- monoclinic hafnium oxide [P21/c], defect pair of a nitrogen dopant on an oxygen site and a niobium dopant on a hafnium site, charge +1, spin 1/2, on the O site with 3 Hf at a mean 2.08 Å, about C1 symmetry, nucleus: Hf with 6 O at 2.02 to 2.25 Å and 1 N at 2.23 Å, 2.23 Å from the atom with the most spin: DD-PBE0 on HSE06 geometries (remark: this charge is never the stable one) net spin on the atom (in its Voronoi cell) -0.006 electrons
- Si-Si bond oxidation of SiF3-Si(SiH3)(GeH3)2 (SiGe cluster model) by HO2⁻ in aqueous solution, 3 extra explicit H2O, [etchant] = 1 M, multistep oxidation pathway: PBE0-D3(BJ)/SMD//B3LYP-D4 (remark: this method missed its lab check) Gibbs energy barrier at 25 °C (largest rise from the reactants or any minimum reached first) 30.0 kJ/mol, log10 of the Eyring rate per bond in s⁻¹ (25 °C, 1 mol/L of etchant) 7.5
- one sulfur atom introduced into the amorphous Ta36Si14N50 structure, single-cell value, strongest binding site, Ta neighbor distances 2.43/2.48/2.50/2.64 Å, w/o ZPE: RPBE on rescaled r2SCAN geometries (remark: not checked against measurements; a most stable site has a host atom moved to another place, and a lower one may have been missed; a learned potential made the glass) solution energy at the most stable site (per atom, from triplet S2 gas) -1.82 eV
- single Mo adatom at an A step (with a square microfacet) of Pd(111): PBEsol (remark: the same calculation in r2SCAN+rVV10 missed its lab check on metal adatoms; functionals disagree on its spin; one such structure, met by chance) adsorption energy from the free atom, once it has entered or rearranged the surface -7.232 eV
- pristine Ta(110), ordered monolayer of the thiol C6H5F9S (R-SH → RS* + ½ H2, R = 1H,1H,2H,2H-perfluorohexyl): rev-vdW-DF2 (remark: not checked against measurements; a small difference, which magnifies errors) reaction energy per added molecule (on going from 2.61 to 3.26 per nm², negative if favourable) -3.5 eV, reaction energy per added molecule (on going from 3.26 to 3.72 per nm², negative if favourable) -2.0 eV
- borophosphosilicate glass with three B and two P to 14 Si (modelled as Si28B6P4O75), reaction P-O + HCl → P-Cl + H-O of one molecule with one P-O bond, at one 1.56 Å bond picked as typical, with the attacked P bonded to 4 O, and the leaving O to 1 P and 1 Si at an angle of 138° to the bond: r2SCAN+rVV10 (remark: the glass is a bond-switching model) zero-point correction to the energy of the molecule beside the bond before it reacts (relative to the free gas and the empty glass) 0.05 eV, zero-point correction to the reaction energy (from the free gas and the empty glass) 0.14 eV
- bare m-ZrO2(001) surface, ordered monolayer of the sulfonic acid C4H10O3S (R-SO3H → RSO3* + H*, R = butyl, H* on a surface anion), areal density 3.73 nm⁻², 1-molecule supercell: optB88-vdW on rev-vdW-DF2 geometries (remark: not checked against measurements; the surface may rebuild to a lower form) reaction energy per molecule (from the uncoated surface and the gas, negative if favourable) -3.21 eV
- low-cristobalite SiO2(101) (single-silanol coverage: 4.9 nm⁻²), band of the bend of CH bonded to two C and Hf (mixed with the C-C stretch of CH bonded to two C and Hf; the 3rd highest in wavenumber of 6 such; 2 modes per cell) at the reacting site before the step O-Hf(C5H5)(NMe2)(OH)* + H2O → O-Hf(C5H5)(OH)2* + HNMe2 (earlier: HfCp(NMe2)3 binds at O-H and loses NMe2 as HNMe2, then H2O replaces the grafted group's NMe2 with OH, releasing HNMe2), computational cell 1.6 nm² in area: r2SCAN+rVV10 share of the named motion in the band 77 %
- gallium nitride, defect pair of a lithium dopant on a gallium site and a sulfur dopant on a nitrogen site, M_tot = 2 μ_B at q = +1, M_tot = 1 μ_B at q = 0: HSE06 + one-dimensional multiphonon theory (remark: from an extrapolated curve; such values missed their lab check badly, and real capture can be far faster) direct multiphonon capture cross-section at 300 K (hole capture at charge 0) 1e-14 cm², direct multiphonon capture cross-section at 150 K (hole capture at charge 0) 1.5e-14 cm², direct multiphonon capture cross-section at 450 K (hole capture at charge 0) 8.2e-15 cm², direct multiphonon capture coefficient at 300 K (hole capture at charge 0) 1e-07 cm³/s, activation energy of the capture cross-section near 300 K (hole capture at charge 0) -0.01 eV
- interstitial H in amorphous In2O3 (in cells of 150 atoms), mean over sites, Fermi level at the conduction band minimum, against ½H2: HSE06 (remark: a learned potential made the glass; not checked against measurements) formation energy (charge +1) -1.35 eV, formation energy (charge -1, counting only the hydride at -1) 1.79 eV
- iridium monosilicide [Pnma], zirconium dopant on a silicon site, chemical potentials bounded by the elemental phases or spontaneous vacancy formation, competing compounds not considered: PBEsol on r2SCAN geometries (remark: not checked against measurements) solution energy (Ir-rich, Zr from bulk Zr) -0.38 eV, solution energy (Si-rich, Zr from bulk Zr) 1.08 eV
- reaction Al(N(CH3)2)2(EtCp)* → Al(N(CH3)2)2* + (EtCp)* on Al-terminated RuAl(100): harmonic transition-state theory on rev-vdW-DF2 (remark: this method missed its lab check on barriers; an adsorbate's ring lies on the surface, and has nearly left its metal) log10 of the forward rate constant in s⁻¹ (200 °C) 8.4, log10 of the forward rate constant in s⁻¹ (300 °C) 9.4, log10 of the forward rate constant in s⁻¹ (400 °C) 10.1
- c-boron arsenide, fluorine dopant on an arsenic site, off-site F, q = -1, total spin moment 1 μ_B: r2SCAN + T-matrix (remark: not checked against measurements; leaves out scattering by the defect's spin or reorientation) lowest resonant phonon-scattering frequency (sharp or broad, from the scattering phase shifts) 3.6 THz
- isolated Ta adatom on Pt(111) under 3% biaxial compressive strain: r2SCAN+rVV10 (remark: the program warned about an electronic state) distance to the nearest Pt atom (at its lowest site) 2.35 Å, height above the clean surface's outermost atom (at its lowest site) 1.85 Å, Bader charge (at its lowest site) 1.42 e, magnitude of its Hirshfeld spin moment (at its lowest site) 0.00 μB, energy in the hcp hollow less that in the fcc hollow 0.035 eV
- tetragonal (P42/nmc) Hf0.5Zr0.5O2:Tb with Tb at a cation-site fraction of 6.25% and compensating V_O at an O-site fraction of 1.56%, stress-free, Hf15Zr15Tb2O63 SQS supercell, one configuration: r2SCAN+rVV10 mean Bader charge of Tb 2.22 e, mean Bader charge of Hf 2.73 e, mean Bader charge of Zr 2.70 e, mean Bader charge of O -1.36 e
- amorphous In-Ga-Zn oxide (In:Ga:Zn = 1:3:2), O atom (bonded to 1 In, 1 Ga and 2 Zn; 3.07 Å from the defect) at an O vacancy holding one H (charge +1; as H on metal; the missing O was bonded to 2 In and 1 Ga; nearest metals In at 1.9 Å, In at 2.1 Å, Ga at 2.8 Å, Zn at 3.3 Å and Ga at 3.4 Å): r2SCAN (remark: such values missed their lab check; a learned potential made the glass; the sign means little, as η is near 1) quadrupole coupling C_Q of ¹⁷O -3.04 MHz, field-gradient asymmetry η 0.99